HfTiW6 (Cmmm) | LDA | density of electronic states g(E) within roughly 0.2 eV on either side of the Fermi level 0.875 states/eV per atom
Pt$_5$Ti (Cmmm, No. 65) | HSEsol | density of electronic states g(E) within roughly 0.2 eV on either side of the Fermi level 0.559 states/eV per atom
Au$_3$BMg (Amm2, No. 38) | PBEsol | density of electronic states g(E) within roughly 0.2 eV on either side of the Fermi level 0.341 states/eV per atom | Drude plasma energy ħω_p averaged over directions 6.168 eV | orientation-averaged ρλ product 11.65 10⁻¹⁶ Ω m²
L12 Pt$_3$Ti | r²SCAN-L (remark: doubtful) | density of electronic states g(E) within roughly 0.2 eV on either side of the Fermi level 0.451 states/eV per atom
GeSbS3 (R3m) | rVV10 | density of electronic states g(E) within roughly 0.2 eV on either side of the Fermi level 0.684 states/eV per atom | G$_{Hill}$ 9.19 GPa | polycrystalline Young's modulus (Hill) 25.66 GPa | elastic stiffness c11 74.61 GPa | elastic stiffness c12 43.39 GPa | elastic stiffness c13 28.83 GPa
NiV$_4$ (C2/m, No. 12), on the lattice of V4Rh | HSE06 | density of electronic states g(E) within roughly 0.2 eV on either side of the Fermi level 0.799 states/eV per atom
AuV$_5$ (Cmmm, No. 65) | r²SCAN+SOC | density of electronic states g(E) within roughly 0.2 eV on either side of the Fermi level 0.878 states/eV per atom
hexagonal CoNiP (P-62m) | optB88-vdW | density of electronic states g(E) within roughly 0.2 eV on either side of the Fermi level 0.641 states/eV per atom